Hf₃Ni₂Si₃ (Cmcm), -2% (001) biaxial strain | r2SCAN | computed energy band gap: 0.0 eV
WSiC₂ (P3m1), -0.5% uniaxial strain parallel to [112̄0] | r2SCAN | computed energy band gap: 0.0 eV
Mg₂ZnHgSTe₃ (Pmm2) | PBEsol | computed energy band gap: 0.5 eV
AgFeOSe (R3m) | SCAN | computed energy band gap: 0.0 eV